First-principles data

compound  symmetry  case  functional  remark  result
a-InGaZnO₄ at a low density of 5.53 g/cm³  -  O atom (bonded to 1 In and 3 Zn; 2.84 Å from the defect) at an O vacancy (charge 0; the missing O was bonded to 1 In, 1 Ga and 1 Zn; nearest metals Zn at 2.2 Å, In at 2.2 Å, Ga at 2.6 Å, Zn at 3.2 Å and Zn at 3.3 Å)  r²SCAN  not checked against measurements; a learned potential made the glass; it may ionize in a larger cell; with the core hole its sign may differ  initial-state O 1s binding energy relative to the average for oxygen in the defect-free film 0.11 eV; initial-state O 1s core-level binding energy shift relative to the same atom in the defect-free structure 0.16 eV
CuAu-I ordered As₂GaIn  P4̄m2  Si-H pair (Si_{Ga}–Hᵢ), chemically ordered alloy, most stable configuration at every charge state  HSE06  not checked against measurements  P_min (q = 0), lowest principal value of the elastic dipole tensor Pij (P > 0 for expansion) -1.3 eV; middle principal value of the elastic dipole tensor Pij at q = 0 (positive = expands the crystal) -0.6 eV; maximum eigenvalue of the elastic dipole tensor Pij for q = 0 (positive = expansive) 0.7 eV
the gas-phase ion-pair formation e⁻ + InMe3(SMe2) → InMe3⁻ + Me2S⁺ + e⁻  -  -  B2GP-PLYP-D3(BJ)//ωB97X-D3(BJ)  not checked against measurements  0 K thermochemical threshold energy 8.93 eV
the reaction CH2C* → CH2* + C* on Cu(111)  -  -  rev-vdW-DF2  not checked against measurements  reaction energy with each species adsorbed separately 2.36 eV
4H-CSi  -  C-H pair (C_{Si}–Hᵢ), 4H polytype, charge 0, spin 1/2, on the hexagonal site of Si, about Cs symmetry, nucleus: Si with 4 C at 1.88 to 1.94 Å, 3.05 Å from the atom with the most spin, mean of 2 alike  r2SCAN on HSE06 geometries  -  Voronoi spin population of the atom 0.015 electrons
Pt adatom on freestanding monolayer 1T-SnS₂  -  -  rev-vdW-DF2  not checked against measurements  zero-charge defect formation energy, bulk fcc platinum reservoir 0.80 eV
bare Ru(0001)  -  ordered monolayer of the carboxylic acid C3H6O2 (R-COOH → RCOO* + ½ H2, R = ethyl), 4.54 molecules per nm², 2 per cell  rev-vdW-DF2  this kind of calculation missed its lab check; such changes were mostly too negative  ΔΦ -1.66 eV
tetragonal P4mm BaTiO₃(001) ferroelectric capacitor with Cr(001) electrodes under short-circuit boundary conditions  -  17 cation planes thick, ending in BaO, bcc Cr strained to fit the film, abrupt single-domain model, polarity named as it started  LDA on r2SCAN+rVV10 geometries  the same calculation in HSE06 missed its lab check; the film lost most of its polarization as it relaxed; carriers spilled into the film in r2SCAN+rVV10, so barriers and fields reflect a pinned band edge, not the interface; rough, as the potential in the film isn't linear  electron barrier height for polarization directed away from the interface -0.49 eV; Φn (P pointing toward the interface) -0.49 eV; hole Schottky barrier height with polarization pointing away from the interface 2.19 eV; depth of the valence-band maximum below the electrode Fermi level (P toward the interface) 2.20 eV
single P impurity on a subsurface Ni site 4.0 Å deep in ferromagnetic Ni(111)  -  -  rev-vdW-DF2  -  height of P relative to the top atomic plane of the clean surface -4.01 Å; deviation of the phosphorus atom from the regular lattice position 0.00 Å; distance between P and the closest Ni atom 2.45 Å; Bader charge of the phosphorus atom -0.24 e; change in the slab's magnetic moment -2.4 μB; maximal displacement magnitude among host atoms 0.03 Å
GeO2 on Ge(001) (model 2)  -  Ge atom (bonded to 1 O at 1.83 Å and 3 Ge at 2.46 to 2.64 Å; 2.6 Å from the defect's centre; 0.5 Å into the Ge from the interface) at a Ge dangling bond (backed by two O and one Ge) (charge -1; 1.5 Å into the amorphous GeO2 from the interface) in a stack  r2SCAN ΔSCF on HSE06 geometries  atoms' shifts narrowly missed their lab check; one small model of the interface  ΔEB(Ge 2p) referenced to the mean EB inside the Ge without the defect -0.42 eV
AsGa  -  N-vacancy pair (N_{As}–V_{As}), charge 0, spin 1/2, about C1 symmetry, nucleus: As with 4 Ga at 2.43 to 2.56 Å, 2.56 Å from the atom with the most spin  DD-PBE0 on HSE06 geometries  this charge is never the stable one  ⁷⁵As nuclear quadrupole coupling constant 25.7 MHz; Voronoi spin population of the atom 0.069 electrons
amorphous multicomponent oxide with In, Ga and Zn cations in a mole ratio of 1:1:4  -  Ga atom (neighbours O at 1.81, 1.83 and 1.85 Å; nearest metal Zn at 2.80 Å; 1.88 Å from the defect) with the most spin in its sphere at an O vacancy (charge +1; the missing O was bonded to 1 Ga and 2 Zn; nearest metals Zn at 1.8 Å, Ga at 1.9 Å, Zn at 2.3 Å, Zn at 3.5 Å and Zn at 3.6 Å)  HSE06 on r2SCAN geometries  a learned potential made the glass; this form is never the stable one in HSE06  integrated s spin density within the atom's PAW sphere 0.054 electrons; p contribution to the atom's net spin in its projector augmented-wave (PAW) sphere 0.088 electrons; d component of the site-projected spin magnetisation (PAW sphere) 0.013 electrons
C-type O₃Sc₂  -  Cu atom occupying a Sc lattice site, substitutional site 8a, coordination number 6 with O ligands, mean bond length at the site 2.12 Å  r²SCAN  -  r_min(Cu–O), charge state q = -2 2.00 Å; off-center displacement of Cu (charge state -2) 0.80 Å
amorphous In-Zn oxide (In:Zn = 1:3)  -  In atom (neighbours O at 2.10, 2.15, 2.15, 2.16 and 2.22 Å; nearest metal Zn at 2.99 Å; 4.89 Å from the defect) at an O vacancy (charge +1; the missing O was bonded to 1 In and 3 Zn; nearest metals Zn at 2.0 Å, Zn at 2.2 Å, In at 2.4 Å, Zn at 2.8 Å and Zn at 3.4 Å)  LAK on r2SCAN geometries  a learned potential made the glass; it may ionize in a larger cell; this form is never the stable one in HSE06  integrated s spin density within the atom's PAW sphere 0.002 electrons; p contribution to the atom's net spin in its projector augmented-wave (PAW) sphere -0.001 electrons; d component of the site-projected spin magnetisation (PAW sphere) 0.000 electrons
Al6Re  Cmcm  randomly placed Al atoms on Re sites, 6.1 per 100 lattice sites, or 43% of the Re sites, atoms at rest, averaged over directions  r2SCAN + Kubo-Greenwood on PBEsol geometries  not checked against measurements; the perfect host distorts too  electrical resistivity in the T → 0 limit 83.1 μΩ·cm; specific residual resistivity of the defects ρ0/c 14 μΩ cm per % of sites
gaseous AlH2(PH3)  -  name: dihydrido(phosphine)aluminium  r2SCAN-D4//ωB97X-D3(BJ)  not checked against measurements  ionization energy without geometry relaxation 6.84 eV; first adiabatic ionization energy 6.12 eV; vertical electron affinity (VEA) 0.37 eV; adiabatic EA 0.75 eV; VDE (anion) 1.06 eV